First-principles data

formula	system	functional	remark	shortest bond length Ru-Ru [Å]	longest bond length Ru-Ru [Å]	bond length Ru-W (to the adsorbate) [Å]
bare Ru(0001)	surface Ru atom (bonded to 9 Ru, and to W of the adsorbate; 0.1 Å above the adsorbate-free surface's top heavy atom) beside reacted WCl5 (split into Cl3W (on Ru) and 2 × Cl (on Ru)), coverage 0.99 per nm²	r2SCAN+rVV10	other products may be lower	2.60	2.90	2.24